First-principles data

reduced-density amorphous InGaZnO4 (ρ = 5.24 g cm⁻³), O atom (neighbours Ga at 1.83 Å (which has 3 O), Ga at 1.87 Å (4 O), Zn at 1.94 Å (4 O); 2.93 Å from the defect) at an O vacancy (charge +1; the missing O was bonded to 2 In and 1 Ga; nearest metals Ga at 1.8 Å, In at 2.3 Å, In at 2.4 Å, Ga at 3.2 Å and In at 3.4 Å) by LAK on r2SCAN geometries (remark: not checked against measurements; a learned potential made the glass; this form is never the stable one in HSE06) → Fermi contact coupling A_iso of ¹⁷O -62.4 MHz, principal value of A(¹⁷O) with the smallest magnitude -49.4 MHz, ¹⁷O HFC tensor principal value of intermediate magnitude -49.7 MHz, oxygen-17 principal hyperfine parameter A of largest magnitude -88.2 MHz